Crystal; Symmetry; System; Method; Remark; Result
Al replacing Hf in the TiN(001)/m-HfO2(010)/TiN(001) MIM stack; -; N = 9.4×10¹³ cm⁻², m-HfO2 site coordinated to 7 O, 3.3 Å from the electrode's outermost plane at interface 1; r2SCAN; "one site in one model; not checked against measurements"; formation energy at the electrode's Fermi level (against fcc Al and hcp Hf) 1.29 eV
AlH3(ads) → AlH2(ads) + H(ads) on CoAl(110) with mixed Al/Co termination; -; -; rev-vdW-DF2; this method missed its lab check; "activation barrier from the adsorbed reactant 0.01 eV; energy of the transition state relative to the gas-phase reactant -3.62 eV"
Mo2C; Pbcn; -; PBEsol on r²SCAN geometries; -; formation energy (against diamond) -0.2 eV/atom
the gas-phase ion-pair formation e⁻ + SnF(OH)3 → Sn(OH)3⁺ + F⁻ + e⁻; -; -; PBE0-D3(BJ)//ωB97X-D3(BJ); not checked against measurements; thermochemical threshold energy at 0 K 9.49 eV
gaseous NiCl2(py); -; name: dichloro(pyridine)nickel; ωB97M-V//ωB97X-D3(BJ); -; ground-state spin multiplicity 3
free pair of neutral chromium and ruthenium atoms; -; spin-polarized (unrestricted), lowest state found; scalar-relativistic r²SCAN; -; "expectation value of S² (0.6 Å apart) 6.01; expectation value of S² (0.7 Å apart) 2.04; expectation value of S² (0.8 Å apart) 2.06; expectation value of S² (0.9 Å apart) 2.09; expectation value of S² (1 Å apart) 2.04; expectation value of S² (1.1 Å apart) 2.08"
bare (0001)-oriented ruthenium surface; -; "surface Ru atom (bonded to 9 Ru, and to N of the adsorbate; 0.1 Å above the adsorbate-free surface's top heavy atom; one of 3 alike) beside the adsorbed product of the step NMe2* → NMe* + CH3* (earlier: NMe2 is adsorbed alone), θ = 0.99 nm⁻²"; RPBE ΔSCF on r²SCAN+rVV10 geometries; "its lab check passed, but had no case like this; the product may have lower forms"; "core-level Ru 3d5/2 binding energy (from the Fermi level, calibrated to one measured line) 279.89 eV; core-level Ru 3d5/2 binding-energy shift (relative to the substrate's own line) -0.11 eV"
gaseous MoH2F4⁺; -; doublet, rearranged, cation of: tetrafluorodihydridomolybdenum; ωB97X-D3(BJ); -; "zero-point energy 0.713 eV; lowest harmonic wavenumber 110 cm-1; highest harmonic wavenumber 3905 cm-1"
amorphous Al2O3 surface with an OH density of 7.2 nm⁻²; -; "reaction [C5H7O2]* + Ru(EtCp)2 → EtCp* + [C5H7O2]Ru(EtCp)* (Ru(EtCp)2 = bis(ethylcyclopentadienyl)ruthenium) at a full inhibitor layer of acetylacetone (enol) (bound by Hacac + OH* → C5H7O2* + H2O; 3.6 per nm²), less one molecule per cell,, cell footprint 1.11 nm², gas pressure set to 10 Pa"; transition-state theory on optB88-vdW//r²SCAN+rVV10; "not checked against measurements; from a constrained structure, not a true saddle; one patch of a glass that a learned potential made; the slab has a lower form; with estimated vibrations"; log10 of the rate constant of the reaction from the adsorbed state in s⁻¹ (250 °C) -46.0
InGaZnO4; P2/m; Al on Zn's site next to a vacancy of O, with its cations ordered, on the O site with 3 In + 1 Zn neighbours at a mean 2.12 Å, net spin 0 μB at charge +3 and 1 μB at charge +2; r2SCAN; "one charge is never the lowest (negative U); the pair isn't bound at some charges; this method missed its lab check"; "transition level above valence band (+3/+2) 1.46 eV; transition level below conduction band (+3/+2) 0.34 eV"
zinc-blende InP; F-43m; Au on In's site, charge -2, no free-carrier scattering, 1e20 defects/cm³; r²SCAN + T-matrix and Boltzmann transport; "this method missed its lab check on dopants that give free carriers; the defect's scattering is probably a little low"; "lattice thermal conductivity at 300 K (free paths limited by boundaries to 20 nm) 3.58 W/(m K); lattice thermal conductivity at 300 K (free paths limited by boundaries to 100 nm) 7.45 W/(m K); lattice thermal conductivity at 300 K (free paths limited by boundaries to 1000 nm) 13.3 W/(m K)"
In-Ga-Zn oxide (amorphous, 1:3:2 metal atomic ratio); -; O atom (bonded to 1 In and 2 Ga at 1.86 to 2.13 Å), quenched, defect-free, sample ID 7; r2SCAN; "such values missed their lab check; a learned potential made the glass"; "quadrupole coupling C_Q of ¹⁷O 4.12 MHz; field-gradient asymmetry η 0.67"
In-Ga-Zn oxide (amorphous, 2:1:1 metal atomic ratio); -; "Ga atom (bonded to 4 O; 3.25 Å from the defect) at an O vacancy holding one H (charge -1; as H on metal; the missing O was bonded to 1 Ga and 2 Zn; nearest metals Zn at 1.6 Å, Ga at 1.6 Å, Zn at 2.2 Å, Zn at 2.6 Å and In at 3.3 Å)"; LAK on r²SCAN geometries; "such values missed their lab check; a learned potential made the glass; the structure isn't a minimum in HSE06; it may ionize in a larger cell; metals trap two of the electrons, and in HSE06 such forms are almost never as stable as charge +1; the sign means little, as η is near 1"; quadrupole coupling C_Q of ⁷¹Ga 9.8 MHz
the reaction SiHN(CH3)2* → N(CH3)2* + SiH* on Si-terminated TiSi(210) (axes b < c < a); -; -; rev-vdW-DF2; not checked against measurements; reaction energy (each species adsorbed separately) 0.56 eV
gas-phase ion-pair formation e⁻ + Se(NH2)(OiPr) → Se(NH2)⁻ + OiPr⁺ (rearranged) + e⁻; -; -; r²SCAN-D4//ωB97X-D3(BJ); not checked against measurements; thermochemical threshold energy at 0 K 6.53 eV
gas-phase reaction e + WO(NH2)2 → NH2⁺ + WO(NH2) + 2e; -; -; r²SCAN-D4//ωB97X-D3(BJ); not checked against measurements; thermochemical threshold energy at 0 K 15.51 eV